Calculated properties

With RPBE, we obtain for Pd segregant at the Σ11 (113)[1-10] STGB in fcc Ir (one solute atom per 0.86 nm²) (remark: the same calculation in r2SCAN missed its lab check) a solute segregation energy to the lowest-energy site from a substitutional site in bulk Ir (negative if bound) of -0.23 eV.